an extra Ge atom in amorphous InGaZnO4, charge +4, mean over cells by r²SCAN+rVV10 on r²SCAN geometries (remark: not checked against measurements; a learned potential made the glass; a saddle is unconfirmed; charge or spin leaves the guest in some cells; a lower path may be missing) -> barrier to migrate 10 Å from its lowest site 5.25 eV
an extra Rh atom in hydrogenated amorphous silicon carbonitride (SiCN:H) with 39% H, charge 0, mean over cells by HSE06 on r²SCAN geometries (remark: not checked against measurements; the glass is a bond-switching model) -> barrier to migrate 10 Å from its lowest site 1.65 eV
interstitial K solute atom in hydrogenated amorphous silicon carbonitride SiCN:H (21% H), charge +1, mean over cells by r2SCAN meta-GGA (remark: not checked against measurements; the glass is a bond-switching model; the guest binds to a flaw of the glass in some cells; a lower path may be missing) -> barrier to migrate 10 Å from its lowest site 2.73 eV
additional copper atom in the amorphous La2Si2O7 matrix, charge +1, mean over cells by HSE06 on r²SCAN geometries (remark: not checked against measurements; a learned potential made the glass; a lower path may be missing) -> barrier to migrate 10 Å from its lowest site 1.56 eV
interstitial Cu solute atom in hydrogenated amorphous silicon carbonitride SiCN:H (21% H), charge 0, mean over cells by HSE06 on r²SCAN geometries (remark: not checked against measurements; the glass is a bond-switching model; charge or spin leaves the guest in some cells; the guest binds to a flaw of the glass in some cells; may be too low, as a lower state was found) -> barrier to migrate 10 Å from its lowest site 1.61 eV